Computed values

Calculations on rhombohedral InZn<sub>3</sub>PSe<sub>3</sub> (space group R3m) with r2SCAN+rVV10 yield a magnetic moment of 0.00 Bohr magnetons per atom.